First-principles data

formula, system, functional, remark, result
N_O near the a-Al2O3/a-InGaZn4O7 interface, "layer: amorphous Al2O3, distance from interface 1: 0.3 Å, bonded atoms: 1 Al + 1 Ga + 2 Zn", TASK, one site in one model; a metastable level in HSE06; the glass itself may hold the carrier; includes a wider rearrangement of the stack; not converged with the cell's size; the same calculation in HSE06 missed its lab check, Fermi level above the amorphous InGaZn4O7 VBM at which charge states +4 and +3 have equal formation energy 0.28 eV; Fermi level above the amorphous InGaZn4O7 VBM at which charge states +1 and 0 have equal formation energy 0.23 eV
defect complex of an oxygen vacancy and an added nitrogen atom near the a-HfO2/a-InGaZn4O7 heterointerface, at a depth of 2.7 Å in amorphous InGaZn4O7 from interface 1, TASK, one site in one model; the defect moves or rebonds away from this site; includes a wider rearrangement of the stack; an unsure charge correction; its depth differs with its charge; the same calculation in HSE06 missed its lab check, Fermi level above the amorphous InGaZn4O7 VBM at which charge states +4 and 0 have equal formation energy 1.06 eV; Fermi level above the amorphous InGaZn4O7 VBM at which charge states +4 and -1 have equal formation energy 1.08 eV